The reaction GeH3CH3(g) → GeH2CH3* + H* (dissociative adsorption; GeH2CH3 goes to the Si rest atom and H to the Si adatom) at an adatom and the nearest rest atom (bare Si and bare Si) on clean Si(111)-2×2 with adatoms (1.54 nm² cell) was studied in transition-state theory on rev-vdW-DF2//r²SCAN+rVV10 (remark: r2SCAN+rVV10 missed its lab check on barriers), where its log10 of the rate of crossing the barrier in s⁻¹ (from the gas at 1 Torr, per free site, 400 °C) equals -1.1, its log10 of the rate of crossing the barrier in s⁻¹ (from the gas at 1 Torr, per free site, 600 °C) equals -0.3, its log10 of the rate of crossing the barrier in s⁻¹ (from the gas at 1 Torr, per free site, 800 °C) equals 0.2, its log10 of the rate of crossing the barrier in s⁻¹ (from the gas at 1 Torr, per free site, 1000 °C) equals 0.6, its log10 of the rate constant of crossing the barrier in s⁻¹ (from the adsorbed state, 400 °C) equals 6.6 and its log10 of the rate constant of crossing the barrier in s⁻¹ (from the adsorbed state, 600 °C) equals 7.7.

Within transition-state theory on HSE06-D3(BJ)//r²SCAN+rVV10, the reaction NH3 → NH2* + H* (dissociative adsorption) on clean Ge(100)-p(2×2) with buckled dimers (1.28 nm² simulation cell) (remark: r2SCAN+rVV10 missed its lab check on barriers) is found to have a log10 of the rate of crossing the barrier in s⁻¹ (from the gas at 1 Torr, per free site, 300 °C) of 0.3, a log10 of the rate of crossing the barrier in s⁻¹ (from the gas at 1 Torr, per free site, 400 °C) of 0.6, a log10 of the rate constant of crossing the barrier in s⁻¹ (from the adsorbed state, 100 °C) of -4.6, a log10 of the rate constant of crossing the barrier in s⁻¹ (from the adsorbed state, 200 °C) of -1.1, a log10 of the rate constant of crossing the barrier in s⁻¹ (from the adsorbed state, 300 °C) of 1.2 and a log10 of the rate constant of crossing the barrier in s⁻¹ (from the adsorbed state, 400 °C) of 2.8.

Within transition-state theory on RPBE//r²SCAN+rVV10, the etch step (*O)Si(OH)3 + H2O(g) → *OH + Si(OH)4(g) (H2O breaking the last Si-O back bond, with a neighbouring group of the surface as the proton's relay; once the site has reacted with 2 H2O) on non-crystalline Si2N2O with functional groups at areal densities of 1.7 nm⁻² (NH2), 3.4 nm⁻² (OH) and 3.4 nm⁻² (NH) (reaction site: Si, initial bonds to O: 1.62, 1.62, 1.63 and 1.63 Å, bond broken: 1.62 Å, cell area: 1.18 nm²) (remark: r2SCAN+rVV10 missed its lab check on barriers; its edge-sharing tetrahedra may be unusually reactive; one patch of a glass that a learned potential made; one site of one small amorphous model; the surface is metastable, as it has a lower form) is found to have a log10 of the rate of crossing the barrier in s⁻¹ (from the gas at 1 Torr, per free site, 25 °C) of -17.1, a log10 of the rate of crossing the barrier in s⁻¹ (from the gas at 1 Torr, per free site, 250 °C) of -8.8 and a log10 of the rate of crossing the barrier in s⁻¹ (from the gas at 1 Torr, per free site, 600 °C) of -4.3.

The reaction (O)2Si(SiCl3)Cl* + H2O → (O)2Si(SiCl3)(OH)* + HCl (co-reactant's ligand exchange; following O-H* + Si2Cl6 → O-Si(SiCl3)Cl2* + HCl and then O-H* + O-Si(SiCl3)Cl2* → (O)2Si(SiCl3)Cl* + HCl; the grafted Si is bonded to two O of the surface; SiCl3 = trichlorosilyl) on OH-functionalized amorphous SiO2 (4.1 groups/nm²) (computational cell spanning 1.45 nm^2) was studied in transition-state theory on RPBE//r²SCAN+rVV10 (remark: r2SCAN+rVV10 missed its lab check on barriers; a higher saddle may lie on the way; one patch of a glass that a learned potential made), where its log10 of the rate of crossing the barrier in s⁻¹ (from the gas at 1 Torr, per free site, 100 °C) equals -8.6, its log10 of the rate of crossing the barrier in s⁻¹ (from the gas at 1 Torr, per free site, 200 °C) equals -6.5, its log10 of the rate of crossing the barrier in s⁻¹ (from the gas at 1 Torr, per free site, 300 °C) equals -5.2, its log10 of the rate of crossing the barrier in s⁻¹ (from the gas at 1 Torr, per free site, 400 °C) equals -4.2, its log10 of the rate constant of crossing the barrier in s⁻¹ (from the adsorbed state, 100 °C) equals -0.6 and its log10 of the rate constant of crossing the barrier in s⁻¹ (from the adsorbed state, 200 °C) equals 1.9.

Within transition-state theory on HSE06-D3(BJ)//r²SCAN+rVV10, the ligand transfer O* + CCl4 → O-CCl3* + Cl*, which hands Cl to a top Y atom (originally bonded to 5 O) on Y2O3 (bixbyite), (111) surface, no adsorbates (in-plane supercell area: 1.94 nm2) (remark: not checked against measurements; a lower path may exist; the ligand ends on another atom) is found to have a log10 of the rate of crossing the barrier in s⁻¹ (from the gas at 1 Torr, per free site, 250 °C) of 4.2, a log10 of the rate of crossing the barrier in s⁻¹ (from the gas at 1 Torr, per free site, 350 °C) of 3.9, a log10 of the rate constant of crossing the barrier in s⁻¹ (from the adsorbed state, 150 °C) of 4.4, a log10 of the rate constant of crossing the barrier in s⁻¹ (from the adsorbed state, 250 °C) of 6.1 and a log10 of the rate constant of crossing the barrier in s⁻¹ (from the adsorbed state, 350 °C) of 7.3.

Within transition-state theory on rev-vdW-DF2//r²SCAN+rVV10, the reaction H2O(g) → OH* + H* (dissociative adsorption; OH goes to the In atom and H to the N atom) at two bonded surface atoms (bare In and bare N) on adsorbate-free InN(11-20) (1.40 nm² simulation cell) (remark: r2SCAN+rVV10 missed its lab check on barriers; a higher saddle may lie on the way) is found to have a log10 of the rate of crossing the barrier in s⁻¹ (from the gas at 1 Torr, per free site, 550 °C) of 4.8, a log10 of the rate of crossing the barrier in s⁻¹ (from the gas at 1 Torr, per free site, 700 °C) of 4.5, a log10 of the rate constant of crossing the barrier in s⁻¹ (from the adsorbed state, 400 °C) of 7.2, a log10 of the rate constant of crossing the barrier in s⁻¹ (from the adsorbed state, 550 °C) of 8.3 and a log10 of the rate constant of crossing the barrier in s⁻¹ (from the adsorbed state, 700 °C) of 9.1.

The ligand transfer F* + AlCl(CH3)2 → CH3* + AlFCl(CH3), which hands CH3 to a top Si atom (originally bonded to 3 N and 1 F) on β-Si3N4(0001) surface terminated with 6.0 F and 6.0 NH per nm² (in-plane supercell area: 1.50 nm2) was studied in transition-state theory on HSE06-D3(BJ)//r²SCAN+rVV10 (remark: r2SCAN+rVV10 missed its lab check on barriers; a higher saddle may lie on the way), where its log10 of the rate of crossing the barrier in s⁻¹ (from the gas at 1 Torr, per free site, 150 °C) equals -12.5, its log10 of the rate of crossing the barrier in s⁻¹ (from the gas at 1 Torr, per free site, 250 °C) equals -10.3, its log10 of the rate of crossing the barrier in s⁻¹ (from the gas at 1 Torr, per free site, 350 °C) equals -8.9, its log10 of the rate constant of crossing the barrier in s⁻¹ (from the adsorbed state, 150 °C) equals -10.8, its log10 of the rate constant of crossing the barrier in s⁻¹ (from the adsorbed state, 250 °C) equals -6.6 and its log10 of the rate constant of crossing the barrier in s⁻¹ (from the adsorbed state, 350 °C) equals -3.7.

Within transition-state theory on rev-vdW-DF2//r²SCAN+rVV10, the ligand transfer F* + Zn(C2H5)2 → C2H5* + ZnF(C2H5), which hands C2H5 to a top La atom (originally bonded to 9 F) on LaF3(0001) facet (in-plane supercell area: 1.33 nm2) (remark: r2SCAN+rVV10 missed its lab check on barriers; a lower path may exist; the barrier may be largely the molecule's release from another site; the products lie above the transition state) is found to have a log10 of the rate of crossing the barrier in s⁻¹ (from the gas at 1 Torr, per free site, 150 °C) of -13.8, a log10 of the rate of crossing the barrier in s⁻¹ (from the gas at 1 Torr, per free site, 250 °C) of -11.1, a log10 of the rate of crossing the barrier in s⁻¹ (from the gas at 1 Torr, per free site, 350 °C) of -9.2, a log10 of the rate constant of crossing the barrier in s⁻¹ (from the adsorbed state, 150 °C) of -6.8, a log10 of the rate constant of crossing the barrier in s⁻¹ (from the adsorbed state, 250 °C) of -3.1 and a log10 of the rate constant of crossing the barrier in s⁻¹ (from the adsorbed state, 350 °C) of -0.6.

Within transition-state theory on r²SCAN+rVV10, the reaction NH2N(CH3)2(g) → NH2* + N(CH3)2* (dissociative adsorption; NH2 goes to the As atom and N(CH3)2 to the Ga atom) at two bonded surface atoms (bare Ga and bare As) on adsorbate-free GaAs(110) (1.35 nm² simulation cell) (remark: this method missed its lab check on barriers; a spin crossing wasn't calculated) is found to have a log10 of the rate of crossing the barrier in s⁻¹ (from the gas at 1 Torr, per free site, 400 °C) of 0.8, a log10 of the rate of crossing the barrier in s⁻¹ (from the gas at 1 Torr, per free site, 550 °C) of 0.9, a log10 of the rate of crossing the barrier in s⁻¹ (from the gas at 1 Torr, per free site, 700 °C) of 1.0, a log10 of the rate constant of crossing the barrier in s⁻¹ (from the adsorbed state, 400 °C) of 3.1, a log10 of the rate constant of crossing the barrier in s⁻¹ (from the adsorbed state, 550 °C) of 5.0 and a log10 of the rate constant of crossing the barrier in s⁻¹ (from the adsorbed state, 700 °C) of 6.3.

Within transition-state theory on r²SCAN+rVV10, the etch step SF6(g) → 3 F (each on 1 Al) + SF3 (near the surface, with no covalent bond to it), where the SF3 is held as a cation (SF6 breaking its S-F bond) on bare (0001) face of alpha-phase Al2O3 (in-plane supercell area: 1.37 nm2) (remark: not checked against measurements; a spin crossing wasn't calculated; the saddle may be that of another motion) is found to have a log10 of the rate of crossing the barrier in s⁻¹ (from the gas at 1 Torr, per free site, 25 °C) of -4.0, a log10 of the rate of crossing the barrier in s⁻¹ (from the gas at 1 Torr, per free site, 250 °C) of -0.5, a log10 of the rate of crossing the barrier in s⁻¹ (from the gas at 1 Torr, per free site, 600 °C) of 1.6, a log10 of the rate constant of crossing the barrier in s⁻¹ (from the adsorbed state, 25 °C) of -0.3, a log10 of the rate constant of crossing the barrier in s⁻¹ (from the adsorbed state, 250 °C) of 6.1 and a log10 of the rate constant of crossing the barrier in s⁻¹ (from the adsorbed state, 600 °C) of 9.6.

Within transition-state theory on rev-vdW-DF2//r²SCAN+rVV10, the reaction PH3(g) + Cl* → PH2* + HCl(g) (exchange with a surface group; the molecule's H atom bonds to the surface group's Cl atom, and the rest of the molecule stays on the surface) at a surface Ga atom on otherwise clean GaP(110) (a neighbouring P bears H, 1.25 nm² cell) (remark: not checked against measurements; the barrier may be largely the molecule's release from another site; the products lie above the transition state; the saddle may be that of another motion) is found to have a log10 of the rate of crossing the barrier in s⁻¹ (from the gas at 1 Torr, per free site, 400 °C) of -2.2, a log10 of the rate of crossing the barrier in s⁻¹ (from the gas at 1 Torr, per free site, 550 °C) of -1.2, a log10 of the rate of crossing the barrier in s⁻¹ (from the gas at 1 Torr, per free site, 700 °C) of -0.6, a log10 of the rate constant of crossing the barrier in s⁻¹ (from the adsorbed state, 400 °C) of 1.6, a log10 of the rate constant of crossing the barrier in s⁻¹ (from the adsorbed state, 550 °C) of 3.7 and a log10 of the rate constant of crossing the barrier in s⁻¹ (from the adsorbed state, 700 °C) of 5.2.

Within transition-state theory on HSE06-D3(BJ)//r²SCAN+rVV10, the ligand transfer F* + SiBr4 → Br* + SiFBr3, which hands Br to a top Hf atom (originally bonded to 5 F and 3 O) on fluorinated monoclinic HfO2(-111) surface at a F coverage of 18.3 nm⁻² (in-plane supercell area: 1.31 nm2) (remark: r2SCAN+rVV10 missed its lab check on barriers; a higher saddle may lie on the way; a lower path may exist; the products lie above the transition state; the starting site has a lower form; the surface is metastable, as it has a lower form) is found to have a log10 of the rate of crossing the barrier in s⁻¹ (from the gas at 1 Torr, per free site, 150 °C) of -6.1, a log10 of the rate of crossing the barrier in s⁻¹ (from the gas at 1 Torr, per free site, 250 °C) of -4.9, a log10 of the rate of crossing the barrier in s⁻¹ (from the gas at 1 Torr, per free site, 350 °C) of -4.0, a log10 of the rate constant of crossing the barrier in s⁻¹ (from the adsorbed state, 150 °C) of -1.9, a log10 of the rate constant of crossing the barrier in s⁻¹ (from the adsorbed state, 250 °C) of 0.8 and a log10 of the rate constant of crossing the barrier in s⁻¹ (from the adsorbed state, 350 °C) of 2.6.